Formula	Case	Theory	Remark	Result
reaction AlH(acac)* → AlH* + acac* on Al/Cu-terminated θ-CuAl2(101)	acac: acetylacetonate	harmonic transition-state theory on RPBE//rev-vdW-DF2	-	log10 of the forward rate constant in s⁻¹ (200 °C) 6.1; log10 of the forward rate constant in s⁻¹ (300 °C) 7.7; log10 of the forward rate constant in s⁻¹ (400 °C) 8.9; log10 of the backward rate constant in s⁻¹ (300 °C, per site at unit coverages) 6.9
dissociation of adsorbed Si2H6 into SiH3SiH2* and H* on Si-terminated NiSi2(111) bearing 1.7 PF3 per nm²	A = 1.15 nm²	harmonic transition-state theory on optB88-vdW//rev-vdW-DF2	the same calculation in rev-vdW-DF2 missed its lab check on clean surfaces' barriers	log10 of the forward rate constant in s⁻¹ (200 °C) 6.3; log10 of the forward rate constant in s⁻¹ (300 °C) 7.3; log10 of the forward rate constant in s⁻¹ (400 °C) 8.0; log10 of the reaction probability per collision from the gas (300 °C, if the layer doesn't block it) -3.4
oxygen-assisted abstraction Ru(CH2CHCHCH2)(CO)3* + O* → Ru(CH2CHCHCH2)(CO)2* + CO2* on Ru(0001) precovered with 10.1 O per nm²	A = 1.59 nm²	harmonic transition-state theory on optB88-vdW//rev-vdW-DF2	the same calculation in rev-vdW-DF2 missed its lab check on clean surfaces' barriers; a ligand is bound by another atom than usual; the barrier may be too high, as the path starts above the reactants' lowest state; the barrier may be too low, as DFT didn't follow the whole path; a lower path may have been missed; may be too fast, as any rise to the separated fragments isn't counted	log10 of the forward rate constant in s⁻¹ (200 °C, per site at unit coverages) -2.5; log10 of the forward rate constant in s⁻¹ (300 °C, per site at unit coverages) 0.7; log10 of the forward rate constant in s⁻¹ (400 °C, per site at unit coverages) 2.9
Ta(CH3)2(NH)Cl2* → Ta(CH3)(NH)Cl2* + CH3* on the N-terminated ε-TaN(10-11) surface	-	harmonic transition-state theory on RPBE//rev-vdW-DF2	-	log10 of the forward rate constant in s⁻¹ (200 °C) 5.3; log10 of the forward rate constant in s⁻¹ (300 °C) 6.7; log10 of the forward rate constant in s⁻¹ (400 °C) 7.7
the reaction Sc(N(CH3)2)3* → Sc(N(CH3)2)2* + N(CH3)2* on Al/Sc-terminated Al3Sc(111) precovered with 10.3 Sc per nm²	2.03 nm² cell	harmonic transition-state theory on optB88-vdW//rev-vdW-DF2	the same calculation in rev-vdW-DF2 missed its lab check on clean surfaces' barriers; may be too fast, as any rise to the separated fragments isn't counted	log10 of the forward rate constant in s⁻¹ (200 °C) 5.5; log10 of the forward rate constant in s⁻¹ (300 °C) 6.7; log10 of the forward rate constant in s⁻¹ (400 °C) 7.6; log10 of the reaction probability per collision from the gas (300 °C) 0.0
the reaction PF2O* → PFO* + F* on Rh(100)	-	harmonic transition-state theory on optB88-vdW//rev-vdW-DF2	the same calculation in rev-vdW-DF2 missed its lab check on barriers	log10 of the forward rate constant in s⁻¹ (200 °C) 2.9; log10 of the forward rate constant in s⁻¹ (300 °C) 4.6; log10 of the forward rate constant in s⁻¹ (400 °C) 5.8; log10 of the backward rate constant in s⁻¹ (300 °C, per site at unit coverages) 5.1
surface reaction N2H4(ads) → 2 NH2(ads) on Ir(111) with 3.1 preadsorbed acetylacetonate ligands per nm²	1.61 nm² cell, acac: acetylacetonate	harmonic transition-state theory on RPBE//rev-vdW-DF2	the layer rearranges into a higher form than its reference, and a lower one may exist; the layer has a lower arrangement that the search missed; the search may have missed a lower arrangement of the layer	log10 of the forward rate constant in s⁻¹ (200 °C) 5.7; log10 of the forward rate constant in s⁻¹ (300 °C) 7.1; log10 of the forward rate constant in s⁻¹ (400 °C) 8.1
reaction Al(CH3CH(CH2)CH3)2F* → Al(CH3CH(CH2)CH3)2* + F* on Al-terminated D023-ZrAl3(110)	-	harmonic transition-state theory on optB88-vdW//rev-vdW-DF2	the same calculation in rev-vdW-DF2 missed its lab check on barriers	log10 of the forward rate constant in s⁻¹ (200 °C) 8.7; log10 of the forward rate constant in s⁻¹ (300 °C) 9.5; log10 of the forward rate constant in s⁻¹ (400 °C) 10.0; log10 of the backward rate constant in s⁻¹ (300 °C, per site at unit coverages) 10.8; log10 of the reaction probability per collision from the gas (300 °C) 0.0
CH3CH(CH3)OH(a) → CH3CH(CH2)OH(a) + H(a) on the Mo(110) surface with a preadsorbed bromine density of 5.3 atoms/nm²	A = 1.12 nm²	harmonic transition-state theory on rev-vdW-DF2	this method missed its lab check on clean surfaces' barriers; the layer rearranges into a higher form than its reference, and a lower one may exist; may be too fast, as any rise to the separated fragments isn't counted	log10 of the forward rate constant in s⁻¹ (200 °C) 4.7; log10 of the forward rate constant in s⁻¹ (300 °C) 6.1; log10 of the forward rate constant in s⁻¹ (400 °C) 7.0
reaction Mo(cyclo[CCHCHCHCH])* → Mo* + cyclo[CCHCHCHCH]* on Si-terminated hexagonal MoSi2(10-11)	-	harmonic transition-state theory on r2SCAN+rVV10//rev-vdW-DF2	the same calculation in rev-vdW-DF2 missed its lab check on barriers; DFT didn't follow the whole path	log10 of the forward rate constant in s⁻¹ (200 °C) -10.3; log10 of the forward rate constant in s⁻¹ (300 °C) -6.1; log10 of the forward rate constant in s⁻¹ (400 °C) -3.1; log10 of the backward rate constant in s⁻¹ (300 °C, per site at unit coverages) 9.6
reaction CoCp(CO)2* → Co(cyclo[CCHCHCHCH])(CO)2* + H* on Si-terminated CoSi2(111) precovered with 8.1 Cl per nm²	A = 1.49 nm²	harmonic transition-state theory on optB88-vdW//rev-vdW-DF2	the same calculation in rev-vdW-DF2 missed its lab check on clean surfaces' barriers; the surface itself rearranges; the layer rearranges into a higher form than its reference, and a lower one may exist; may be too fast, as any rise to the separated fragments isn't counted	log10 of the forward rate constant in s⁻¹ (200 °C) -13.8; log10 of the forward rate constant in s⁻¹ (300 °C) -9.4; log10 of the forward rate constant in s⁻¹ (400 °C) -6.3; log10 of the reaction probability per collision from the gas (300 °C, if the layer doesn't block it) -20.9
RuO3(OH)(ads) → RuO3(ads) + OH(ads) on mixed-terminated (Al/Ru) RuAl(110)	-	harmonic transition-state theory on r2SCAN+rVV10//rev-vdW-DF2	the same calculation in rev-vdW-DF2 missed its lab check on barriers; the slab's lower magnetic state isn't used; further bonds break past the saddle	log10 of the forward rate constant in s⁻¹ (200 °C) 11.5; log10 of the forward rate constant in s⁻¹ (300 °C) 11.7; log10 of the forward rate constant in s⁻¹ (400 °C) 11.9; log10 of the backward rate constant in s⁻¹ (300 °C, per site at unit coverages) 9.9
dissociation of adsorbed SiH3N(CH3)2 into adsorbed N(CH3)2 and SiH3 on the Si-terminated (111) surface of C54 TiSi2 carrying 10.3 Cl atoms per nm²	A = 1.36 nm²	harmonic transition-state theory on optB88-vdW//rev-vdW-DF2	the same calculation in rev-vdW-DF2 missed its lab check on clean surfaces' barriers; the surface itself rearranges; the layer rearranges into a lower form than its reference; it may split as it lands; the layer has a lower arrangement that the search missed; the barrier may be too high, as the path starts above the reactants' lowest state; counts from the reactant's rearranged layer; the top may be too high, as its layer is in a higher form than the reactant's; may include a further rebuilding of the surface; DFT didn't follow the whole path; may be too fast, as any rise to the separated fragments isn't counted	log10 of the forward rate constant in s⁻¹ (200 °C) -18.5; log10 of the forward rate constant in s⁻¹ (300 °C) -13.5; log10 of the forward rate constant in s⁻¹ (400 °C) -9.9
reaction Ni(cyclo[C(CHCH3)CHCHCHCH])* → Ni* + cyclo[C(CHCH3)CHCHCHCH]* on Ni/Si-terminated NiSi(010) (axes b < a < c)	-	harmonic transition-state theory on RPBE//rev-vdW-DF2	a bond is so stretched that an adsorbate may be little more than its pieces; the barrier may be far too high, as the path may not begin at the reactant's lowest pose; the path may not begin at the reactant's pose	log10 of the forward rate constant in s⁻¹ (200 °C) 3.9; log10 of the forward rate constant in s⁻¹ (300 °C) 5.4; log10 of the forward rate constant in s⁻¹ (400 °C) 6.5
the reaction Co(EtCp)2* + O* → Co(EtCp)* + cyclo[C(CH2CH3)(O)CHCHCHCH]* on Co(0001)	-	harmonic transition-state theory on rev-vdW-DF2	this method missed its lab check on barriers; the program warned about an electronic state; the path may rise further; only an estimate, as no saddle converged	log10 of the forward rate constant in s⁻¹ (200 °C, per site at unit coverages) -4.4; log10 of the forward rate constant in s⁻¹ (300 °C, per site at unit coverages) -1.5; log10 of the forward rate constant in s⁻¹ (400 °C, per site at unit coverages) 0.6; log10 of the backward rate constant in s⁻¹ (300 °C, per site at unit coverages) -3.9
CH3C(CH2)CH3(a) → CH3C(CH)CH3(a) + H(a) on the Ni(111) facet	-	harmonic transition-state theory on RPBE//rev-vdW-DF2	the reactant is unbound in this method, so this means little	log10 of the forward rate constant in s⁻¹ (200 °C) 7.5; log10 of the forward rate constant in s⁻¹ (300 °C) 8.5; log10 of the forward rate constant in s⁻¹ (400 °C) 9.3
reaction CoCp2* → Co(cyclo[CCHCHCHCH])(Cp)* + H* on Co/Si-terminated CoSi(100) precovered with 10.2 H per nm²	A = 1.56 nm²	harmonic transition-state theory on r2SCAN+rVV10//rev-vdW-DF2	the same calculation in rev-vdW-DF2 missed its lab check on clean surfaces' barriers; the energy of spin polarization is rev-vdW-DF2's; includes a transfer of charge that depends on the cell, and is probably overstated; the slab's lower magnetic state isn't used; may be too fast, as any rise to the separated fragments isn't counted	log10 of the forward rate constant in s⁻¹ (200 °C) 9.1; log10 of the forward rate constant in s⁻¹ (300 °C) 9.6; log10 of the forward rate constant in s⁻¹ (400 °C) 10.0
reaction Al(CH3CH(CH2)CH3)3Cl* + Ni(tmeda)Cl* → Ni(CH3CH(CH2)CH3)(tmeda)Cl* + Al(CH3CH(CH2)CH3)2Cl* on Al-terminated Ni2Al3(10-11)	tmeda: tetramethylethylenediamine	harmonic transition-state theory on RPBE//rev-vdW-DF2	only an estimate, as no saddle converged; further bonds break past the saddle	log10 of the forward rate constant in s⁻¹ (200 °C, per site at unit coverages) -19.2; log10 of the forward rate constant in s⁻¹ (300 °C, per site at unit coverages) -13.7; log10 of the forward rate constant in s⁻¹ (400 °C, per site at unit coverages) -9.9; log10 of the backward rate constant in s⁻¹ (300 °C, per site at unit coverages) 7.3
the reaction CH3C(CH3)N* → CH3C(CH2)N* + H* on Al-terminated NiAl(100)	-	harmonic transition-state theory on optB88-vdW//rev-vdW-DF2	the same calculation in rev-vdW-DF2 missed its lab check on barriers	log10 of the forward rate constant in s⁻¹ (200 °C) 3.9; log10 of the forward rate constant in s⁻¹ (300 °C) 5.2; log10 of the forward rate constant in s⁻¹ (400 °C) 6.2; log10 of the backward rate constant in s⁻¹ (300 °C, per site at unit coverages) 1.4
splitting of adsorbed SiH2Br into adsorbed SiHBr and one hydrogen adatom on the silicon-terminated (210) face of HfSi (axis lengths b < c < a)	-	harmonic transition-state theory on r2SCAN+rVV10//rev-vdW-DF2	the same calculation in rev-vdW-DF2 missed its lab check on barriers	log10 of the forward rate constant in s⁻¹ (200 °C) 9.7; log10 of the forward rate constant in s⁻¹ (300 °C) 10.3; log10 of the forward rate constant in s⁻¹ (400 °C) 10.7; log10 of the backward rate constant in s⁻¹ (300 °C, per site at unit coverages) 11.1
reaction Cu(dmap)* → Cu* + dmap* on Al/Cu-terminated η2-CuAl(001) (axes b < c < a)	dmap: 1-dimethylamino-2-propoxide	harmonic transition-state theory on r2SCAN+rVV10//rev-vdW-DF2	the same calculation in rev-vdW-DF2 missed its lab check on barriers; the surface itself rearranges; DFT didn't follow the whole path	log10 of the forward rate constant in s⁻¹ (200 °C) 4.3; log10 of the forward rate constant in s⁻¹ (300 °C) 5.8; log10 of the forward rate constant in s⁻¹ (400 °C) 6.8; log10 of the backward rate constant in s⁻¹ (300 °C, per site at unit coverages) 9.0
dissociation of adsorbed CO2 into adsorbed CO and O on the Hf/N-terminated HfN(100) surface	-	harmonic transition-state theory on RPBE//rev-vdW-DF2	-	log10 of the forward rate constant in s⁻¹ (200 °C) 12.1; log10 of the forward rate constant in s⁻¹ (300 °C) 12.4; log10 of the forward rate constant in s⁻¹ (400 °C) 12.7; log10 of the backward rate constant in s⁻¹ (300 °C, per site at unit coverages) 8.7; log10 of the reaction probability per collision from the gas (300 °C) 0.0
splitting of surface-bound SiH3Cl into adsorbed SiH3 and one chlorine adatom on the silicon-terminated (10-12) face of TaSi2 precovered with 6.5 iodine atoms per square nanometer	A = 1.53 nm²	harmonic transition-state theory on optB88-vdW//rev-vdW-DF2	the same calculation in rev-vdW-DF2 missed its lab check on clean surfaces' barriers; the surface itself rearranges; an adsorbed state may be short-lived; the barrier may be far too high, as the path may not begin at the reactant's lowest pose; the search may have missed a lower arrangement of the layer	log10 of the forward rate constant in s⁻¹ (200 °C) -9.6; log10 of the forward rate constant in s⁻¹ (300 °C) -6.2; log10 of the forward rate constant in s⁻¹ (400 °C) -3.7
splitting of surface-bound NH3 into adsorbed NH2 and one hydrogen adatom on the silicon-terminated (10-12) face of NbSi2 precovered with 5.9 nitrogen atoms per square nanometer	A = 1.53 nm²	harmonic transition-state theory on rev-vdW-DF2	this method missed its lab check on clean surfaces' barriers; the surface itself rearranges; the layer rearranges into a lower form than its reference; an adsorbed state may be short-lived; the layer has a lower arrangement that the search missed; counts from the reactant's rearranged layer; the top may be too high, as its layer is in a higher form than the reactant's	log10 of the forward rate constant in s⁻¹ (200 °C) 2.1; log10 of the forward rate constant in s⁻¹ (300 °C) 3.8; log10 of the forward rate constant in s⁻¹ (400 °C) 5.0
reaction Mo((CH3)3CN)2(N(CH3)2)2* → Mo((CH3)3CN)2(N(CH3)2)* + N(CH3)2* on Si-terminated Mo3Si(110)	-	harmonic transition-state theory on optB88-vdW//rev-vdW-DF2	the same calculation in rev-vdW-DF2 missed its lab check on barriers; the barrier may be far too high, as the path may not begin at the reactant's lowest pose	log10 of the forward rate constant in s⁻¹ (200 °C) 4.8; log10 of the forward rate constant in s⁻¹ (300 °C) 6.3; log10 of the forward rate constant in s⁻¹ (400 °C) 7.3
the reaction AlHF* → AlF* + H* on Pt(111)	-	harmonic transition-state theory on rev-vdW-DF2	this method missed its lab check on barriers; the saddle is mainly another motion than the bond's breaking	log10 of the forward rate constant in s⁻¹ (200 °C) 12.0; log10 of the forward rate constant in s⁻¹ (300 °C) 12.1; log10 of the forward rate constant in s⁻¹ (400 °C) 12.2; log10 of the backward rate constant in s⁻¹ (300 °C, per site at unit coverages) -0.1
reaction Pt(CH3)2(CO)2* → Pt(CH2)(CH3)(CO)2* + H* on Si-terminated PtSi(011) (axes b < a < c) precovered with 3.8 CH3 per nm²	A = 1.58 nm²	harmonic transition-state theory on r2SCAN+rVV10//rev-vdW-DF2	the same calculation in rev-vdW-DF2 missed its lab check on clean surfaces' barriers; may be too fast, as any rise to the separated fragments isn't counted	log10 of the forward rate constant in s⁻¹ (200 °C) 0.0; log10 of the forward rate constant in s⁻¹ (300 °C) 2.2; log10 of the forward rate constant in s⁻¹ (400 °C) 3.8; log10 of the reaction probability per collision from the gas (300 °C, if the layer doesn't block it) -3.0